Simulation summary

Y2SbTe3 (space group No. 115), spin-orbit: if heavy / the Boltzmann equation for a metal (r2SCAN, scaled by Ziman's formula, with PBEsol's spin-orbit correction) / phonon-limited resistivity at 77 K by Ziman's formula in r2SCAN, with any correction for spin-orbit coupling 4.17 μΩ cm
InO (space group No. 139) / DD-r2SCANH with spin-orbit coupling / excess of the least direct gap over the band gap by DD-r2SCANH 0.00 eV
Mg2SiB2 (space group No. 187) / DFT (r2SCAN) / shear modulus 80 GPa / Young's modulus 193 GPa
InAl4N5 (space group No. 36) / DD-r2SCANH with spin-orbit coupling / excess of the least direct gap over the band gap by DD-r2SCANH 0.00 eV
BaSrAg4 (space group P6/mmm), spin-orbit: if heavy / DFT (r2SCAN) / resistivity at 300 K of a square wire 8 nm wide in r2SCAN, with any correction for spin-orbit coupling 27.2 μΩ cm
Mn3Ir (space group P63/mmc) / DFT (r2SCAN) / energy of formation -0.34 eV/atom
AlAsO4 (space group I-4) / DD-r2SCANH with spin-orbit coupling / calculated band gap 9.59 eV
TaW2B (space group No. 141) / DFT (r2SCAN) / net moment 0.00 μB/atom
LaMo3O6 (space group No. 2), temperature: 900, bands: hse06, carriers: electrons, doping: 19 / derived from AMSET without the carriers' screening of phonons (r2SCAN's bands fitted to HSE06's, with spin-orbit coupling), and from the phonons' Boltzmann equation (r2SCAN) / peak figure of merit with electrons at 900 K for the lattice scaled from 300 K 0.11
Ir3Sn2Sb (space group No. 63) / r2SCAN+rVV10 / net moment 0.00 μB/atom
MgP4Te (space group No. 7) / r2SCAN+rVV10 / net moment 0.00 μB/atom
Sc3ZrN3 (space group Cm), (31-1) surface / DFT (PBEsol) / surface energy 1.43 J/m2
In2AlSb3 (space group No. 119) / hybrid DFT (HSE06) / calculated least direct gap 0.93 eV / calculated band gap with spin-orbit coupling 0.69 eV
Rb2HgGe (space group C2/m) / r2SCAN+rVV10 / energy of formation -0.15 eV/atom
La2Pt2O7 (space group Fd-3m), temperature: 300 / Boltzmann equation in r2SCAN / mean lattice thermal conductivity in r2SCAN at 300 K 12.4 W/(m K) / lattice thermal conductivity in its worst direction at 300 K by the Boltzmann equation in r2SCAN 12.39 W/(m K) / ratio of the best direction's lattice thermal conductivity to the worst's at 300 K by the Boltzmann equation in r2SCAN 1.00 / mean width of the phonons, as a share of their frequency, at 300 K by the Boltzmann equation in r2SCAN 1.60 % / share of the lattice thermal conductivity that is tunnelling between modes at 300 K by the Boltzmann equation in r2SCAN 3.00 %
Rb7BaHfNb7O24 (space group No. 160) / DFT (r2SCAN) / energy of formation -2.82 eV/atom
CeC (space group No. 225) / DFT (r2SCAN) / volume 17.5 Å³/atom
Ag3Au3Sn10P12 (space group No. 160), temperature: 600, bands: hse06, carriers: holes, doping: 19 / strained cells' stresses (r2SCAN+rVV10) / longitudinal modulus, as AMSET was given it 109 GPa
CsK8Br (space group No. 139) / optB86b-vdW / net moment 0.00 μB/atom
InSiAsSe (space group No. 160) / TASK / calculated band gap 1.32 eV
BaO3 (space group No. 41) / DFT (r2SCAN) / electronic permittivity by r2SCAN 2.98
ZnGeN2 (space group No. 26) / DFT (r2SCAN) / shear modulus 102 GPa / Young's modulus 259 GPa
Hf(CN2)2 (space group No. 58) / r2SCAN+rVV10 / net moment 0.00 μB/atom
AgBi2Cu3O7 (space group No. 10), gap: HSE06 / Meep, on r2SCAN / mask's difference in best focus between two pitches 6.2 nm / contrast of the mask's dense lines 99.1 %
NaGaTe2 (space group No. 140), temperature: 300 / Boltzmann equation in r2SCAN+rVV10 / mean lattice thermal conductivity in r2SCAN with dispersion forces at 300 K 1.07 W/(m K) / lattice thermal conductivity in its worst direction at 300 K by the Boltzmann equation in r2SCAN 0.57 W/(m K) / ratio of the best direction's lattice thermal conductivity to the worst's at 300 K by the Boltzmann equation in r2SCAN 3.68 / mean width of the phonons, as a share of their frequency, at 300 K by the Boltzmann equation in r2SCAN 5.56 % / share of the lattice thermal conductivity that is tunnelling between modes at 300 K by the Boltzmann equation in r2SCAN 10.34 %
Ca3Lu2Ta2Mo3O20 (space group No. 15) / MPB, on r2SCAN with the gap of HSE06 / shortest wavelength at which a waveguide's dispersion is anomalous 589 nm
AlTiNbO6 (space group No. 102) / Meep, on r2SCAN with the gap of HSE06 / wire-grid extinction ratio at 193 nm 25.8 dB / wire-grid transmittance at 193 nm 28 %
CsRb4SnP3 (space group No. 14) / r2SCAN+rVV10 / bulk modulus 20 GPa
Ba4Sr4PbFe4Hf2O16Br6 (space group No. 115) / r2SCAN+U / density 5.83 g/cm³ / energy above competing phases 44 meV/atom
MgZn2O3 (space group No. 119), temperature: 300, mass of: Mg, mass: 180.9 / Boltzmann equation in PET-MAD, on a structure that the potential relaxed and DFT didn't, with Mg's mass set to 180.9 / mean lattice thermal conductivity at 300 K by the Boltzmann equation in a learned potential, with one element's mass changed 28.40 W/(m K) / lattice thermal conductivity in its best direction at 300 K by the Boltzmann equation in a learned potential, with one element's mass changed 32.28 W/(m K) / lattice thermal conductivity in its worst direction at 300 K by the Boltzmann equation in a learned potential, with one element's mass changed 20.62 W/(m K) / ratio of the best direction's lattice thermal conductivity to the worst's at 300 K by the Boltzmann equation in a learned potential, with one element's mass changed 1.57 / mean lattice thermal conductivity with one isotope of each element at 300 K by the Boltzmann equation in a learned potential, with one element's mass changed 33.11 W/(m K) / mean width of the phonons, as a share of their frequency, at 300 K by the Boltzmann equation in a learned potential, with one element's mass changed 0.62 %
TiV4C (space group No. 139) / DFT (r2SCAN) / volume 12.8 Å³/atom
Cs3AsTe3 (space group No. 198), (221) facet / r2SCAN+rVV10 (remark: perhaps lowered by a distortion) / surface energy 0.25 J/m2